| formula | symmetry | method | frequency of the softest optical mode at the Brillouin-zone center [cm⁻¹] | frequency of the highest optical mode at the Γ point (LO–TO splitting included) [cm⁻¹] | smallest eigenvalue of the total (electronic + ionic) static dielectric tensor |
|---|---|---|---|---|---|
| Pb2SnF6 | Cmcm | r2SCAN+rVV10 | 49 | 431 | 13.04 |